With r2SCAN+rVV10, we obtain for H2S on fluorinated anatase TiO2(101), 5.2 terminal + 5.2 bridging F per nm² (coverage 0.86 per nm², intact) (remark: the gap nearly closes, so it's sensitive to the cell and method) a shortest nonbonded distance from adsorbate S to surface Ti of 4.14 Å and a largest change in S-H bond length on adsorption of 0.001 Å.